First-principles data

Task: estimate the PBEsol result for InGaPSb [R3m].
Answer: N(E) within ~0.2 eV of EF 0.157 states/eV per atom and average electron speed at the Fermi level 3.676 10⁵ m/s

Task: estimate the PBEsol result for Zr3HfO8 [Pmm2] (-1.5% uniaxial strain along [100]).
Answer: me* 0.80 mₑ

Q: What does PBEsol give for Cu2InGaO4 [P-3m1, no. 164]?
A: The calculated smallest valence-to-conduction band gap at the same k-point is 0.982 eV.

Task: estimate the RPBE result for L10 NiPt (in the ferromagnetic phase).
Answer: volume per atom 13.8 Å³ per atom